{"compound": "interstitial H near the interface of amorphous Al2O3 on monolayer WSe2", "system": "4.8 Å into the amorphous Al2O3 from interface 1, bonded to 1 O at charge +1, bonded to 2 Al at charge -1", "method": "HISS", "remark": "one site in one model; shallow levels aren't counted; includes a wider rearrangement of the stack; its depth differs with its charge", "q_stable at EF = EV(monolayer WSe2) [e]": 1, "energetically favored charge state for a Fermi energy at the bottom of the conduction band of single-layer WSe2 [e]": -1}